* NaMgAs (No. 129): the relaxation of a second structure type (r²SCAN+rVV10) calculated change of the functional's gap to the half-Heusler form -0.13 eV, change of volume to the half-Heusler form 0.0 %
* RhPdAs (No. 129): the relaxation of a second structure type (r²SCAN) calculated change of the functional's gap to the half-Heusler form 0.00 eV, change of volume to the half-Heusler form 3.1 %